{"compound": "Ca(BF4)2", "space_group": "P21/c", "method": "DFT (r2SCAN)", "bulk elastic modulus [GPa]": 31}
{"compound": "Bi6MoO9Cl6", "space_group": "C2/m", "method": "r²SCAN+D4", "bulk elastic modulus [GPa]": 49}